Calculated properties

* monoclinic Sn$_3$Se$_4$Te$_2$ (C2/m, No. 12): optPBE-vdW DOS within ~0.4 eV of E$_F$ 0.370 states/eV per atom
* monoclinic MnAgO$_2$ (C2/m, No. 12), +2% biaxial strain in the (100) plane: PET-OMat-S (machine-learned potential) (remark: not the ground state) lowest optical-branch frequency at the BZ center (negative for an imaginary mode) 90.47 cm^-1
* monoclinic Ac$_4$N$_2$Se$_3$ (C2/m, No. 12): PBEsol average Se-site bond length (first coordination sphere) 3.260 angstrom
* monoclinic CsHF (C2/m, No. 12), +1.5% uniaxial strain along [100]: r2SCAN low-frequency dielectric constant 6